Simulation summary

| Compound | Symmetry | Case | Theory | Lowest two-atom swap energy from a machine-learned potential (MLIP-relaxed cells, no DFT relaxation) [eV] |
|---|---|---|---|---|
| LiBaBi | P63/mmc | pair: Ba Li | a learned potential | 2.60 |